Calculated properties

At the transition-state theory on ωB97M-V//r2SCAN+rVV10 level, the reaction SiH4 → SiH3* + H* (opening one of the surface's Si-Ge bonds) on Si$_{0.5}$Ge$_{0.5}$(100)-(2×1) with the dangling bond of each dimer atom saturated by one Cl (1.22 nm² cell, gas at 10 Pa) (remark: r2SCAN+rVV10 missed its lab check on sticking probabilities; one random arrangement of the alloy; with estimated vibrations) shows a log10 of the rate constant of the reaction from the adsorbed state in s⁻¹ (250 °C) of -8.4.

According to r2SCAN meta-GGA, an O atom (bonded to 2 Ga and 1 Zn; 2.76 Å from the defect) at an O vacancy (charge +2; the missing O was bonded to 1 In and 2 Ga; nearest metals Ga at 2.4 Å, In at 2.5 Å, Ga at 2.9 Å, Ga at 2.9 Å and Ga at 3.3 Å) in amorphous In-Ga-Zn-O (In:Ga:Zn = 1:4:1) (remark: not checked against measurements; a learned potential made the glass; without the cell's charged background, about 0.2 eV higher per unit of positive charge; with the core hole its sign may differ) has an initial-state O 1s binding-energy shift (relative to its element's mean in the defect-free film) of 0.49 eV and an initial-state O 1s binding-energy shift (relative to the same atom without the defect) of 0.25 eV.

At the r2SCAN+rVV10 level, atomic H adsorbed on bare 4H-SiC(11-20) (coverage 0.93 per nm²) shows a deformation energy of the surface of 0.58 eV, an interaction energy of the deformed adsorbate and surface of -3.80 eV, a nonlocal dispersion term of the adsorption energy of -0.03 eV, a zero-point energy change on adsorption of 0.29 eV and a highest harmonic wavenumber of the adsorbate of 2919 cm-1.

At the LAK ΔSCF on r2SCAN geometries level, a Ga atom (with a share of the trapped electrons; neighbours O at 1.81, 1.83 and 1.97 Å; nearest metal Ga at 2.46 Å; 2.46 Å from the defect) at interstitial H (charge -1; as a hydroxyl; nearest metals Zn at 2.4 Å, Ga at 2.5 Å, In at 2.5 Å, In at 2.8 Å and Ga at 3.2 Å) in a-InGaZnO$_{4}$ at a low density of 5.53 g/cm³ (remark: not checked against measurements; a learned potential made the glass; metals trap two of the electrons, and in HSE06 such forms are almost never as stable as charge +1; includes a lasting rearrangement of the glass; without the cell's charged background, about 0.2 eV higher per unit of positive charge) shows a core-level Ga 2p binding-energy shift (relative to its element's mean in the defect-free film) of -0.29 eV.

At the harmonic transition-state theory on RPBE//rev-vdW-DF2 level, the surface reaction HI(ads) → H(ads) + I(ads) on Si-terminated t-WSi$_{2}$(112), t = tetragonal shows a log10 of the forward rate constant in s⁻¹ (200 °C) of 11.9, a log10 of the forward rate constant in s⁻¹ (300 °C) of 12.0, a log10 of the forward rate constant in s⁻¹ (400 °C) of 12.0, a log10 of the backward rate constant in s⁻¹ (300 °C, per site at unit coverages) of -3.4 and a log10 of the reaction probability per collision from the gas (300 °C) of -3.3.

According to HSE06 ΔSCF, a Si atom (bonded to 3 Si at 2.36 to 2.49 Å; 2.1 Å from the defect's centre; 7.0 Å into the Si from the interface) at a Si vacancy (charge 0; 6.7 Å into the Si from the interface) in a stack of SiO2 on Si(110) (remark: atoms' shifts narrowly missed their lab check; one small model of the interface; the frozen core made Si's shifts 12% too large in test molecules) has a core-level Si 2p binding-energy shift (relative to the mean line inside the Si without the defect) of 0.10 eV.

According to HSE06 hybrid DFT, Pt3Sb2 (Ibam) (r2SCAN structure, axes c < a < b) has a ballistic conductance per area (across the (001) plane) of 0.330 ×10¹⁵ S/m², a ballistic conductance per area (across the (100) plane) of 0.271 ×10¹⁵ S/m², a ballistic conductance per area (across the (010) plane) of 0.299 ×10¹⁵ S/m², a ballistic conductance per area (across the (110) plane) of 0.303 ×10¹⁵ S/m², a ballistic conductance per area (across the (101) plane) of 0.308 ×10¹⁵ S/m² and a ballistic conductance per area (across the (011) plane) of 0.329 ×10¹⁵ S/m².

At the transition-state theory on r2SCAN on r2SCAN+rVV10 geometries level, one NO molecule in SiOCN (amorphous, 11 at% H, model formula Si$_{40}$O$_{40}$N$_{18}$C$_{10}$H$_{14}$) (remark: not checked against measurements; the glass is a bond-switching model; the search can miss sites where the gas takes an electron or reacts; uncertain by an order of magnitude or more; a real film may be far more permeable; in some cells the top is approximate, as no saddle converged, or the gas only turns or shifts at the saddle) shows a log10 of the permeability in mol/(m s Pa) (dilute gas, 200 °C, median over 5 cells) of -22.8 and a log10 of the permeability in mol/(m s Pa) (dilute gas, 400 °C, median over 5 cells) of -20.5.

According to RPBE, O at the coincidence interface of Cu(111) with β-Si3N4(0001) (one solute atom per 0.50 nm², matched at 9:1 surface cells, rotated by 0°, Si3N4 strained by -0.3% and -0.3%) (remark: the same calculation in r2SCAN missed its lab check; an idealized interface, with no sites tried inside the Si3N4; the conductor would break within itself first; the fracture surfaces are metastable; includes a transfer of charge that parted faces wouldn't have) has a Rice-Wang change in the work of separation per solute atom (negative if embrittling) (solute on the Si3N4 fracture surface) of 1.98 eV.

At the r2SCAN meta-GGA level, H on N's site in wurtzite GaN (P63mc) (neutral, H relaxed off the site, like an interstitial beside a vacancy) shows a distance from H to Ga (the 2 nearest Ga among the neighbors of H and of its starting site) of 1.67 Å, a stretching force constant between H and Ga (the 2 nearest Ga among the neighbors of H and of its starting site) of 4.0 eV/Å², a distance from H to N (the 4 nearest N among the neighbors of H and of its starting site) of 2.57 Å, a stretching force constant between H and N (the 4 nearest N among the neighbors of H and of its starting site) of 2.4 eV/Å², a distance from H to Ga (the 3rd nearest Ga among the neighbors of H and of its starting site) of 2.71 Å and a stretching force constant between H and Ga (the 3rd nearest Ga among the neighbors of H and of its starting site) of 0.5 eV/Å².

At the r2SCAN meta-GGA level, wurtzite AlN doped with 25% B on the cation sites (stress-free, one quasi-random Al36B12N48 cell, single domain) (remark: the same calculation in r2SCAN+rVV10 missed its lab check) shows a piezoelectric constant d33 of 3.5 pm/V, a piezoelectric constant d31 of -1.7 pm/V, a piezoelectric constant d15 of -0.9 pm/V and a piezoelectric constant d33,f of a clamped film (along c) of 2.47 pm/V.

According to DFT (PBEsol), the coincidence interface of C54 TiSi2(001) with bcc Ta(110) (matched at 6:15 surface cells, rotated by 10.7°, Ta strained by 1.6% and 0.2%, with a the shortest axis and c the longest) (remark: the same calculation in r2SCAN missed its lab check; an idealized interface) has a work of adhesion of 4.06 J/m² and a work of separation (each face keeping its interfacial atoms) of 4.10 J/m².

At the r2SCAN+rVV10 level, MeSO3H adsorbed on bare TiN(100) (coverage 0.86 per nm², intact) (remark: at best metastable, as a reacted form is lower in r2SCAN+rVV10) shows a shortest bond from adsorbate O to surface Ti of 2.34 Å, a largest change in S-O bond length on adsorption of 0.018 Å and a largest change in S-C bond length on adsorption of -0.012 Å.

At the HSE06 hybrid DFT level, a Ga atom (bonded to 5 O at 1.82 to 2.17 Å; 5.7 Å into the amorphous InGaZnO4 from the interface) in a stack of amorphous SiO2 on amorphous InGaZnO4 (model 2) (remark: one small model of the interface) shows an intrinsic-atomic-orbital (IAO) charge of Ga (ground state) of 1.09 e.

At the optB88-vdW//rev-vdW-DF2 level, the step in which adsorbed SiH$_{4}$ and adsorbed Cl react to give adsorbed SiH$_{3}$ and adsorbed HCl on Mo(110) (remark: not checked against measurements) shows a reaction energy (each species adsorbed separately) of 2.10 eV.

At the RPBE on r2SCAN+rVV10 geometries level, one Al atom on free-standing monolayer 1H-MoS2 with two S vacancies, one in each face and as close as they can be, at 2% biaxial tension (remark: the same calculation in r2SCAN+rVV10 missed its lab check) shows a binding energy (at its deepest site, against the free atom, positive if bound) of 2.07 eV, an energy relative to the free atom (at the transition state for passing through) of -0.17 eV, an energy relative to an adatom on the pristine sheet (at its deepest site) of -0.78 eV and an energy relative to an adatom on the pristine sheet (at the transition state for passing through) of 1.13 eV.

According to DFT (PBEsol), L1₂-ordered Pt$_{3}$Ag (r2SCAN structure) has a mean Fermi velocity of 5.79 ×10⁵ m/s.

At the HSE06 hybrid DFT level, V_O near the a-Al$_{2}$O$_{3}$/a-InGaZn$_{4}$O$_{7}$ interface (2.6 Å into the amorphous InGaZn4O7 from interface 2, at a site bonded to 3 In) (remark: one site in one model; a metastable level; the glass itself may hold the carrier; this method missed its lab check; includes rebonding) shows a vertical level above valence band of amorphous InGaZn4O7 (charge +1 to 0) of 2.91 eV, a relaxation energy after the vertical transition (charge +1 to 0) of 0.53 eV, a vertical level above valence band of amorphous InGaZn4O7 (charge 0 to +1) of 1.36 eV, a relaxation energy after the vertical transition (charge 0 to +1) of 1.02 eV and a mass-weighted displacement ΔQ between the charge states (+1/0) of 6.0 amu^½ Å.

At the DFT (PBEsol) level, iridium (Ir) (Fm$\bar{3}$m) (in hydrostatic tension) shows a hydrostatic tensile stress (at 0.8% mean linear strain) of 8.72 GPa, a hydrostatic tensile stress (at 2% mean linear strain) of 19.8 GPa, a hydrostatic tensile stress (at 4% mean linear strain) of 33.7 GPa and a hydrostatic tensile stress (at 6% mean linear strain) of 43.2 GPa.

According to r2SCAN+rVV10, CdZrO$_{3}$ crystallizing in the ilmenite structure type (stress-free) (remark: not checked against measurements; the ilmenite-type cell's phonons weren't tested) has an energy relative to the perovskite phase of 12.2 meV per formula unit.

According to HSE06-D3(BJ)//r2SCAN+rVV10, the etch step (*CH2)(*O)2SiF + HCl(g) → (*O)2SiClF + *CH3 (HCl breaking the Si-C back bond; CH2 in place of one of the site's O neighbours) on α-cristobalite SiO2(101) with 4.9 single silanols per nm² (1.63 nm² cell) (remark: not checked against measurements) has an adsorption energy before reaction (negative if bound) of -0.48 eV and a reaction energy (from the separated reactants to the product) of 0.27 eV.

At the transition-state theory on rev-vdW-DF2//r2SCAN+rVV10 level, the reaction O-H* + MoO2Cl2 → O-MoO2Cl* + HCl on amorphous MoO3 with 4.1 OH per nm² (a model of molybdenum's native oxide) (1.46 nm² cell, gas at 10 Pa) (remark: this method missed its lab check on sticking probabilities; an upper limit; from a constrained structure, not a true saddle; one patch of a glass that a learned potential made; with estimated vibrations) shows a log10 of the net rate per site in s⁻¹, ignoring competing reactions (150 °C) of -3.4, a log10 of the net rate per site in s⁻¹, ignoring competing reactions (250 °C) of -2.8, a log10 of the net rate per site in s⁻¹, ignoring competing reactions (350 °C) of -2.4 and a log10 of the net rate per site in s⁻¹, ignoring competing reactions (450 °C) of -2.1.

According to ωB97X-D3(BJ), the gas-phase ligand exchange MoOF4 + SiH2Cl2 → MoH(O)F3 + SiHCl2F has a reaction entropy at 298 K and 1 bar of 19.6 J/(mol K) and a zero-point contribution to the reaction enthalpy of 0.3 kJ/mol.

According to harmonic transition-state theory on r2SCAN+rVV10//rev-vdW-DF2, the reaction Rh(hfac)(CO)* → Rh(hfac)* + CO* on Rh(111) (hfac: hexafluoroacetylacetonate) (remark: the same calculation in rev-vdW-DF2 missed its lab check on barriers; the slab's lower magnetic state isn't used) has a log10 of the forward rate constant in s⁻¹ (200 °C) of 7.7, a log10 of the forward rate constant in s⁻¹ (300 °C) of 8.6, a log10 of the forward rate constant in s⁻¹ (400 °C) of 9.2 and a log10 of the backward rate constant in s⁻¹ (300 °C, per site at unit coverages) of 10.5.